First-principles data

PET-MAD-S 1.6 (machine-learned potential) run on CuAu-I Ga₀.₅Al₀.₅As finished: energy relative to the R3m order = 0.731 meV/atom
PBE+D3(BJ) run on aluminium monoxycarbide (P-4m2) finished: energy relative to the R3m order = -169.1 meV/atom